{"compound": "orthorhombic FeTlO3", "space_group": "Pnma, No. 62", "method": "r²SCAN+U", "weak magnetic polarization (μ0M) [mT]": 9.6}
{"compound": "orthorhombic FeLuO3", "space_group": "Pnma, No. 62", "method": "r²SCAN+U", "weak magnetic polarization (μ0M) [mT]": 11.2}
{"compound": "orthorhombic WLaO3", "space_group": "Pnma, No. 62", "method": "r²SCAN", "weak magnetic polarization (μ0M) [mT]": 21.7}
{"compound": "calcite-type iron borate", "method": "r²SCAN+U", "weak magnetic polarization (μ0M) [mT]": 16.4}
{"compound": "orthorhombic bismuth chromite", "method": "r²SCAN+U", "weak magnetic polarization (μ0M) [mT]": 11.6}
{"compound": "rhombohedral iron(III) fluoride", "space_group": "R-3c, No. 167", "method": "r²SCAN+U", "weak magnetic polarization (μ0M) [mT]": 8.6}
{"compound": "CrF3", "space_group": "Fddd", "method": "r²SCAN+U", "weak magnetic polarization (μ0M) [mT]": 3.0}